We ran SCAN+rVV10 on galena (lead sulphide) and found that its ΔE_f is -0.62 eV/atom. In the lab, it shows a formation enthalpy of -98.3 kJ/mol (galena, 298.15 K).
We ran HSE06 on PtZrSe₃Te (P3m1) (remark: doubtful: it includes the strain energy of another functional's geometry) and found that its ΔE_f is -0.88 eV/atom.
We ran SCAN on MgZr₃ (Pmmn) (remark: doubtful: it includes the strain energy of another functional's geometry) and found that its ΔE_f is 0.03 eV/atom.
When Cs₂KYCl₆ (Fm-3m) is calculated with TPSS, the ΔE_f is -2.23 eV/atom.